Si(001)-2x1:H, reaction H* + H* → H2(g) (recombinative desorption; both atoms leave one Si atom) with both atoms from the first of two neighbouring top atoms that aren't dimerised (SiH-H and SiH-H), 2.36 nm² supercell; transition-state theory on ωB97M-V//r²SCAN+rVV10 with a CCSD(T) cluster correction (remark: r2SCAN+rVV10 missed its lab check on barriers); log10(k/s⁻¹) at 400 °C -1.8; log10(k/s⁻¹) at 600 °C 1.8; log10(k/s⁻¹) at 800 °C 4.0; log10(k/s⁻¹) at 1000 °C 5.5
otherwise H-covered Si(001)-2×1, with its top two layers of Ge, reaction Cl* + H* → HCl(g) (recombinative desorption; both atoms leave one Ge atom) with both atoms from the first of two neighbouring top atoms that aren't dimerised (GeH-Cl and GeH-H), 2.36 nm² cell; transition-state theory on rev-vdW-DF2//r²SCAN+rVV10 (remark: r2SCAN+rVV10 missed its lab check on barriers); log10(k/s⁻¹) at 400 °C 2.4; log10(k/s⁻¹) at 600 °C 5.0; log10(k/s⁻¹) at 800 °C 6.7; log10(k/s⁻¹) at 1000 °C 7.8
α-cristobalite SiO$_{2}$(101) terminated by 4.9 non-geminal single silanol groups per nm², reaction O-Si(nPr)Cl2* + H2O → O-Si(nPr)Cl(OH)* + HCl (co-reactant's ligand exchange; following O-H* + Si(nPr)Cl3 → O-Si(nPr)Cl2* + HCl; the grafted Si is bonded to one O of the surface), 1.63 nm² supercell; transition-state theory on rev-vdW-DF2//r²SCAN+rVV10 (remark: r2SCAN+rVV10 missed its lab check on barriers); log10 k$_{ads}$→TS (k in s⁻¹) at 300 °C 6.1; log10 k$_{ads}$→TS (k in s⁻¹) at 400 °C 6.9
β-Si3N4(0001) with 6.0 NH2 and 6.0 NH per nm², reaction N-H* + N-SiH3* → (N)2SiH2* + H2 (later ligand exchange; following N-H* + SiH3(NiPr2) → N-SiH3* + HNiPr2; the grafted Si is bonded to one NH of the surface), 1.50 nm² cell; transition-state theory on ωB97M-V//r²SCAN+rVV10 (remark: r2SCAN+rVV10 missed its lab check on barriers); log10(k/s⁻¹) at 100 °C -19.0; log10(k/s⁻¹) at 200 °C -12.6; log10(k/s⁻¹) at 300 °C -8.4; log10(k/s⁻¹) at 400 °C -5.5
H-covered Si$_{0.75}$Ge$_{0.25}$(001)-2×1, coherently strained to Si (−1.0% in-plane strain), reaction Si3H8(g) + H* → SiH3* + Si2H6(g) (exchange with a surface group; the molecule's Si atom gives one of its own H atoms to the leaving group, and takes the surface's) at a surface Si atom, 2.36 nm² supercell; transition-state theory on r²SCAN+rVV10 (remark: not checked against measurements; one random arrangement of the alloy); log10 k$_{ads}$→TS (k in s⁻¹) at 800 °C 4.2; log10 k$_{ads}$→TS (k in s⁻¹) at 1000 °C 5.6
adsorbate-free Si(001)-(2×1), reaction GeH4(g) → GeH3* + H* (dissociative adsorption; GeH3 goes to the C atom and H to the Si atom) at the two atoms of one dimer (bare Si and bare C), 2.36 nm² supercell; transition-state theory on r²SCAN+rVV10 (remark: this method missed its lab check on barriers); log10 k$_{ads}$→TS (k in s⁻¹) at 800 °C 9.8; log10 k$_{ads}$→TS (k in s⁻¹) at 1000 °C 10.1
Ge(100)-(2×1), with one OH and one H on each dimer, and every OH on the same side of the row, reaction O-H* + HfCl4 → O-HfCl3* + HCl (first ligand exchange), 1.28 nm² cell; transition-state theory on rev-vdW-DF2//r²SCAN+rVV10 (remark: r2SCAN+rVV10 missed its lab check on barriers); log10 k$_{ads}$→TS (k in s⁻¹) at 100 °C 3.4; log10 k$_{ads}$→TS (k in s⁻¹) at 200 °C 5.4; log10 k$_{ads}$→TS (k in s⁻¹) at 300 °C 6.8; log10 k$_{ads}$→TS (k in s⁻¹) at 400 °C 7.7